Crystal & System & Theory & Remark & Result \\
\hline
the gas-phase ion-pair formation e⁻ + BH2(SMe) → BH(SMe)⁺ + H⁻ + e⁻ & - & B2GP-PLYP-D3(BJ)//ωB97X-D3(BJ) & not checked against measurements & thermochemical reaction threshold ΔE(0 K) 10.92 eV \\
gas-phase reaction Al(dmap)Cl2 → AlHCl2 + CH3N(CH3)CH2C(CH3)O & dmap: 1-dimethylamino-2-propoxide & CCSD(T)//PBE0-D3(BJ) & not checked against measurements & ΔH_298K of reaction 323.9 kJ mol⁻¹ \\